| crystal | space group | system | functional | result |
|---|---|---|---|---|
| orthorhombic Ga$_{2}$AlBP$_{4}$ | Amm2 | -1.5% uniaxial strain along [010] | r2SCAN | lowest optical-branch frequency at the BZ center (negative for an imaginary mode) 88.23 cm^-1 |
| orthorhombic InGaB$_{2}$N$_{4}$ | Amm2 | +3.6% uniaxial strain along [010], other dimensions held | r2SCAN | mean nearest-neighbor separation 1.744 Å; minimum first-shell distance around B 1.588 Å; longest B–X distance (X = first-shell neighbor) 1.888 Å |
| orthorhombic ScGaAl$_{2}$N$_{4}$ | Cmmm | - | mBEEF | theoretical lowest direct bandgap 2.862 eV |
| tetragonal Ta$_{2}$WB$_{2}$ | P4/mbm | - | PET-MAD-S 1.6 (machine-learned potential) | bulk modulus B$_{0}$ 224 GPa |